First-principles data

Q: What does r2SCAN+rVV10//rev-vdW-DF2 give for the reaction SiCl2N(CH3)2* → SiClN(CH3)2* + Cl* on Si-terminated IrSi(011) (axes b < a < c) (remark: not checked against measurements)?
A: The ΔEr (each adsorbed species calculated separately) is -0.55 eV.